Calculated properties

| Formula | Space group | Case | Method | Surface energy γ of the lowest-energy face in its most stable termination at the carbon-rich limit [J/m²] | Electron work function for the energetically most favorable surface orientation and termination in the carbon-rich limit [eV] |
|---|---|---|---|---|---|
| La2C | Fd-3m | rich: C | DFT (r2SCAN) | 0.48 | 3.15 |
| AlV4C3 MAX phase | - | - | DFT (r2SCAN) | 2.14 | 4.24 |
| AlNb4GeC2 | P-6m2, hexagonal | rich: C | DFT (r2SCAN) | 1.64 | 5.59 |
| Lu3PbC2 | P63/mmc | - | DFT (r2SCAN) | 0.69 | 3.38 |
| Ti4SiC2 | P6_3/mmc, hexagonal | rich: C | DFT (r2SCAN) | 2.01 | 4.69 |
| Ti4TaC5 | I4/mmm | - | DFT (r2SCAN) | 1.50 | 3.48 |